Crystal	System	Method	Remark	Result
amorphous SiO2 surface with an OH density of 4.1 nm⁻²	Si(NCO)4 adsorbed on a full inhibitor layer of (dimethylamino)trimethylsilane (bound by SiMe3(NMe2) + H* → SiC3H9* + C2H7N; 2.8 per nm²), simulation cell cross-section 1.45 nm²	transition-state theory on optB88-vdW//r2SCAN+rVV10	not checked against measurements; one patch of a glass that a learned potential made; the slab has a lower form; with estimated vibrations	Arrhenius activation energy of molecular desorption (250 °C) 0.86 eV; log10 of the rate constant of molecular desorption in s⁻¹ (150 °C) 7.5; log10 of the rate constant of molecular desorption in s⁻¹ (250 °C) 9.5; log10 of the rate constant of molecular desorption in s⁻¹ (350 °C) 10.8
amorphous HfO2 surface with an OH density of 6.7 nm⁻²	reaction O-H* + Y(MeCp)3 → O-Y(MeCp)2* + MeCpH (Y(MeCp)3 = tris(methylcyclopentadienyl)yttrium) at a full inhibitor layer of (dimethylamino)trimethylsilane (bound by SiMe3(NMe2) + H* → SiC3H9* + C2H7N; 2.5 per nm²), simulation cell cross-section 1.19 nm²	r2SCAN+rVV10	a surface atom is drawn up, over an unknown barrier; an unconfirmed saddle; one patch of a glass that a learned potential made	Bader charge of the reacting O atom at the transition state -1.28 e; Bader charge of the reacting H atom at the transition state 0.36 e; Bader charge of the reacting Y atom at the transition state 2.03 e; Bader charge of the reacting C atom at the transition state -0.21 e
clean W(110)	tetrakis(dimethylamido)hafnium adsorbed on a full inhibitor layer of pinacolborane (bound by HBpin → BC6H12O2* + ½ H2; 2.7 per nm²), simulation cell cross-section 1.48 nm²	transition-state theory on r2SCAN+rVV10	not checked against measurements; with estimated vibrations	Arrhenius activation energy of molecular desorption (250 °C) 0.65 eV; log10 of the prefactor of molecular desorption in s⁻¹ (250 °C) 19.1; log10 of the rate constant of molecular desorption in s⁻¹ (150 °C) 11.3; log10 of the rate constant of molecular desorption in s⁻¹ (250 °C) 12.8
pristine TiN(100)	MoCl5 adsorbed on a full inhibitor layer of diethyl disulfide (bound by Et2S2 → 2 C2H5S*; 2.8 per nm²), less one molecule per cell,, supercell area 1.78 nm², p_gas = 10 Pa	transition-state theory on rev-vdW-DF2//r2SCAN+rVV10	not checked against measurements; the adsorbed precursor is ionized, so this holds only at about one per cell; with estimated vibrations	log10 of the equilibrium fractional coverage by the intact molecule, ignoring reactions (400 °C) -3.0